DFT results

Pt$_{6}$B [C2/c], (001)-oriented surface, top layer 3 Pt, then B by r2SCAN meta-GGA -> vertical relaxation of surface platinum (negative towards the centre of the slab) 0.03 angstrom